DFT results

## PbTiO₃ in its perovskite form, (110)-oriented film under -2% biaxial strain, space group Pm
r²SCAN+rVV10 results
remark: not checked against measurements
average bond length at the Pb sites: 2.668 Å
shortest Pb–ligand distance: 2.486 Å
CN_eff(Pb): 9.1
largest lead shift from the ideal position: 0.40 Å
average bond length at the Ti sites: 1.926 Å
shortest Ti–ligand distance: 1.789 Å

## perovskite PbTiO3 with 4 Zr for Ti in 8 formula units, one quasi-random cell, stress-free, space group Cc
r²SCAN+rVV10 results
remark: not checked against measurements
average bond length at the Pb sites: 2.646 Å
shortest Pb–ligand distance: 2.381 Å
CN_eff(Pb): 7.4
largest lead shift from the ideal position: 0.54 Å
average bond length at the Ti sites: 1.926 Å
shortest Ti–ligand distance: 1.812 Å